Calculated properties

According to r2SCAN+D4, As1 N4 O4 Sb3 in No. 1 (remark: doubtful: it includes the strain energy of another functional's geometry) has a ΔEf of -0.12 eV/atom.